DFT results

Within LDA, ZrTa₂ (I4/mmm, No. 139) is found to have a N(E) within ~0.2 eV of E_F of 1.321 states/eV per atom.
FeCdIn₈ (C222, No. 21) (+5.4% [010]/[100] shear strain) was studied in WC, where its N(E) within ~0.2 eV of E_F equals 0.582 states/eV per atom, its degree of spin polarisation around E_F equals -33.78 %, its maximum local spin moment equals 2.087 μ_B, its strain-induced change in total energy equals 2.037 meV atom⁻¹ and its shearing stress equals 0.498 GPa.
Within PBE, ZrTi₂MoN₄ (R3m, No. 160) (+3.38% [0001]/[1-100] shear strain) is found to have a N(E) within ~0.2 eV of E_F of 0.465 states/eV per atom, a strain-induced change in total energy of 6.984 meV atom⁻¹ and a shearing stress of 6.351 GPa.
Within LDA, V₄O (Pm-3m, No. 221) (constrained to the V₄N lattice) is found to have a N(E) within ~0.2 eV of E_F of 1.369 states/eV per atom.
Within WC, KNaPbN₂ (P-4m2, No. 115) (+0.75% [110] uniaxial strain) (remark: doubtful) is found to have a N(E) within ~0.2 eV of E_F of 0.171 states/eV per atom.
Pt₇Ag (Fm-3m, No. 225) was studied in PBEsol, where its N(E) within ~0.2 eV of E_F equals 1.315 states/eV per atom, its arithmetic mean of the Voigt and Reuss shear moduli equals 82.15 GPa, its Young's modulus (Voigt–Reuss–Hill average) equals 223.4 GPa, its elastic stiffness c11 equals 347.0 GPa, its elastic stiffness c12 equals 225.3 GPa and its elastic stiffness c44 equals 100.5 GPa.
Within r2SCAN+D4, InGaPSb (P3m1) is found to have a N(E) within ~0.2 eV of E_F of 0.128 states/eV per atom.
rhombohedral elemental antimony (R-3m, No. 166) (P = 1.5 GPa) was studied in revTPSS (remark: doubtful), where its N(E) within ~0.2 eV of E_F equals 0.098 states/eV per atom.
Within PBE, Au₂CuSn (P3m1, No. 156) is found to have a N(E) within ~0.2 eV of E_F of 0.391 states/eV per atom.
NiAg₂ (I4/mmm, No. 139) was studied in LAK (remark: doubtful), where its N(E) within ~0.2 eV of E_F equals 0.577 states/eV per atom.
Within PBE, Si₅C₃Ge₂ (R3m, No. 160) (P = 2.5 GPa) (remark: doubtful: the k-mesh, or the interpolation on it, may be too coarse) is found to have a N(E) within ~0.2 eV of E_F of 0.204 states/eV per atom.
W₃Re (Immm, No. 71) (uniaxial [001] strain of +4.5%, laterally clamped) was studied in r2SCAN, where its N(E) within ~0.2 eV of E_F equals 0.603 states/eV per atom, its mean magnitude of the group velocity on the Fermi surface equals 6.231 10⁵ m/s, its strain-induced change in total energy equals 49.18 meV atom⁻¹ and its applied uniaxial stress (σ > 0 for tension) equals 21.48 GPa.
Ta₄OsFe₂Ir (R-3m, No. 166) (-1.2% [0001] uniaxial strain) was studied in PBE, where its N(E) within ~0.2 eV of E_F equals 0.830 states/eV per atom, its degree of spin polarisation around E_F equals 28.07 %, its maximum local spin moment equals 1.793 μ_B, its strain-induced change in total energy equals 1.600 meV atom⁻¹ and its applied uniaxial stress (σ > 0 for tension) equals -2.820 GPa.
Within LAK, CrNiAs (P-62m) (remark: doubtful) is found to have a N(E) within ~0.2 eV of E_F of 0.246 states/eV per atom and a degree of spin polarisation around E_F of 2.70 %.
Within optB88-vdW, InGa₃N₃As (P3m1, No. 156) (remark: doubtful: the k-mesh, or the interpolation on it, may be too coarse) is found to have a N(E) within ~0.2 eV of E_F of 0.117 states/eV per atom.
dicobalt silicide (Fm-3m, No. 225) was studied in PBE, where its N(E) within ~0.2 eV of E_F equals 1.411 states/eV per atom, its mean magnitude of the group velocity on the Fermi surface equals 2.986 10⁵ m/s, its degree of spin polarisation around E_F equals -38.23 % and its maximum local spin moment equals 0.250 μ_B.